Within DFT-PBE, Cu2GaAlO4 in P2/m is found to have a static permittivity of 10.
WMoS2Se2 in P3m1 ((0001)-plane biaxial strain: -1.2%) was studied in PBE+D3(BJ), where its static permittivity equals 13.
ordered AlAs0.75Sb0.25 in Amm2 was studied in DFT-PBEsol (remark: doubtful), where its static permittivity equals 12.
Al2PAs in P-4m2 (+1.2% biaxial strain in the (001) plane) was studied in DFT-PBE, where its static permittivity equals 11.
YLiOSe in P3m1 was studied in DFT-PBE, where its static permittivity equals 12.
When Ba2ScNbO6 (phase not stated) is measured, the static permittivity is 35.7 (ceramic, microwave). Within DFT-PBE, double perovskite Ba2ScNbO6 in Fm-3m is found to have a static permittivity of 65.
Within DFT-PBE, SnCO4 in I-4 ((001)-plane biaxial strain: -2.4%) is found to have a static permittivity of 8.
Cs2SiF6 in Fm-3m (uniaxially strained by +2% along [111]) was studied in r²SCAN+D3(BJ), where its static permittivity equals 5.